Simulation summary

When Hf2WIn (P4/mmm) is calculated with PET-OMat-S (machine-learned potential), the bulk modulus B_0 is 121 GPa.
When ScAgSiSn (Pmmm) is calculated with GGA-PBEsol, the bulk modulus B_0 is 92 GPa.